{"formula": "SiH3 adsorbed on the bare (111) facet of Ir", "case": "associative (non-dissociative) adsorption at 0.98 nm⁻²", "xc": "r2SCAN+rVV10", "remark": "at best metastable, as a reacted form is lower in r2SCAN+rVV10", "minimum Si-Ir distance between adsorbate Si and surface Ir [Å]": 2.38, "largest change in Si–H bond distance upon adsorption [Å]": 0.011}